Computed values

crystal	space group	case	functional	remark	result
cubic LiLa₃Ag₄	Im3̄m	-	PBEsol	-	DOS within ~0.4 eV of E_F 0.876 states/eV per atom
cubic ZrN	-	tungsten replacing zirconium (W_Zr), substitution level 1/16	PBE	doubtful	DOS within ~0.4 eV of E_F 0.322 states/eV per atom
V₂AlC MAX phase	-	-	PBEsol	-	DOS within ~0.4 eV of E_F 0.537 states/eV per atom
hexagonal NbCu	P6₃/mmc	-	PBE	-	DOS within ~0.4 eV of E_F 0.847 states/eV per atom
tetragonal Si₂CGe	P4̄m2	-	SCAN	-	DOS within ~0.4 eV of E_F 0.091 states/eV per atom
tetragonal Bi₂Pd	-	antimony replacing bismuth (Sb_Bi), -1.2% (001) epitaxial strain, dopant fraction 1/18	rev-vdW-DF2	-	DOS within ~0.4 eV of E_F 0.391 states/eV per atom
rhombohedral CdGePAs	R3m	silicon replacing arsenic (Si_As), substitution level 1/7	PBEsol	-	DOS within ~0.4 eV of E_F 0.367 states/eV per atom
trigonal NiCuAl	P3m1	-	PBEsol	-	DOS within ~0.4 eV of E_F 0.601 states/eV per atom
monoclinic MoCr₃O₈	Pm	nitrogen replacing oxygen (N_O) (site 1 of 8), 12.5% N doping	r²SCAN	-	DOS within ~0.4 eV of E_F 0.234 states/eV per atom; near-E_F spin polarization 83.58 %; total spin magnetic moment of the cell 6.999 Bohr magnetons; maximum local spin moment 2.141 Bohr magnetons
rhombohedral In₂CTe	R3m	-	PBEsol+D3	-	DOS within ~0.4 eV of E_F 0.047 states/eV per atom
Mn2RuGe	F-43m	-	rev-vdW-DF2	doubtful	DOS within ~0.4 eV of E_F 0.527 states/eV per atom; maximum local spin moment 2.643 Bohr magnetons
trigonal ZrTa₂C₃	P3̄m1	scandium replacing tantalum (Sc_Ta), substitution level 1/8	PBEsol	-	DOS within ~0.4 eV of E_F 0.261 states/eV per atom
tetragonal WSi₂	I4/mmm	gallium replacing silicon (Ga_Si), biaxial ε_∥ = -0.5% on (001), 10% Ga	PBEsol	-	DOS within ~0.4 eV of E_F 0.209 states/eV per atom
312 MAX phase Ti₃C₂Ge	-	boron replacing carbon (B_C), 8.33% B doping	r²SCAN	-	DOS within ~0.4 eV of E_F 0.283 states/eV per atom
cubic ZnNiCr₄Se₈	F4̄3m	-	r²SCAN	-	DOS within ~0.4 eV of E_F 0.377 states/eV per atom; near-E_F spin polarization -23.21 %; maximum local spin moment 2.888 Bohr magnetons
cubic NiSbSe	P2₁3	-	WC	-	DOS within ~0.4 eV of E_F 0.451 states/eV per atom
trigonal WSTe	P3m1	neutral tellurium vacancy defect (Vac_Te) (site 3 of 4), supercell of 36 atoms	PBE	doubtful	DOS within ~0.4 eV of E_F 0.102 states/eV per atom
niccolite (NiAs)	-	-	revPBE+SOC	-	DOS within ~0.4 eV of E_F 0.606 states/eV per atom
1T-PtSe₂	-	neutral selenium-on-platinum antisite defect (Se_Pt), biaxially strained by -2% in the (0001) plane, cell of 27 atoms	PBE+D3(BJ)	-	DOS within ~0.4 eV of E_F 0.304 states/eV per atom
monoclinic HfTi₂WSi₈	Pm	neutral hafnium-on-titanium antisite defect (Hf_Ti) (site 2 of 2), supercell of 24 atoms	PBE	-	DOS within ~0.4 eV of E_F 0.385 states/eV per atom
hexagonal CaLaSn	P6₃/mmc	neutral calcium vacancy defect (Vac_Ca), supercell of 36 atoms	PBE	-	DOS within ~0.4 eV of E_F 0.695 states/eV per atom
cubic ordered Sn₀.₈₇₅Si₀.₁₂₅	P4̄3m	-	PBEsol	-	DOS within ~0.4 eV of E_F 0.090 states/eV per atom
tetragonal Cu₂As	P4/nmm	phosphorus replacing arsenic (P_As), 25% P doping	PBEsol	-	DOS within ~0.4 eV of E_F 0.322 states/eV per atom
KSnO3	P4mm	Pb substituting for Sn, 12.5% Pb	PBE+D3	doubtful	DOS within ~0.4 eV of E_F 0.764 states/eV per atom
hexagonal MoAl₅	P6₃22	silicon replacing aluminum (Si_Al) (site 2 of 3), substitution level 1/30	LDA	-	DOS within ~0.4 eV of E_F 0.215 states/eV per atom
CaCu5-type YNi₅	-	-	LDA	-	DOS within ~0.4 eV of E_F 1.110 states/eV per atom; near-E_F spin polarization -4.68 %; maximum local spin moment 0.070 Bohr magnetons
trigonal NbSi₂	P3₂12	neutral silicon vacancy defect (Vac_Si), supercell of 27 atoms	PBE	-	DOS within ~0.4 eV of E_F 0.359 states/eV per atom
hexagonal NbWO₄	P6̄m2	neutral niobium vacancy defect (Vac_Nb), supercell of 24 atoms	r²SCAN	doubtful	DOS within ~0.4 eV of E_F 0.172 states/eV per atom
hexagonal ordered Be₅Hf₀.₅Zr₀.₅	P6/mmm	-	PBEsol	-	DOS within ~0.4 eV of E_F 0.247 states/eV per atom
rhombohedral CSi₇	R3	arsenic replacing silicon (As_Si) (site 3 of 3), substitution level 1/28	WC	-	DOS within ~0.4 eV of E_F 0.208 states/eV per atom
tetragonal Ni₂B	I4/mcm	carbon replacing boron (C_B), substitution level 1/8	PBE	-	DOS within ~0.4 eV of E_F 0.605 states/eV per atom
triclinic Si₆C₅Ge	P1	-	PBEsol	-	DOS within ~0.4 eV of E_F 0.081 states/eV per atom